crystal  case  method  distance from central Ag to ligand C [angstrom]
gaseous Ag(CNMe)⁺  singlet, cation of: (methyl isocyanide)silver  ωB97X-D3(BJ)  2.110